First-principles data

| compound | system | functional | remark | metastable transition level above valence band (+1/0) [eV] | metastable transition level below conduction band (+1/0) [eV] | metastable transition level above valence band (0/-1) [eV] | metastable transition level below conduction band (0/-1) [eV] |
|---|---|---|---|---|---|---|---|
| monoclinic zirconia | La_Zr-La_Zr | HSE | the host may rearrange around La_Zr–La_Zr(0) | 0.19 | 5.01 | 1.45 | 3.75 |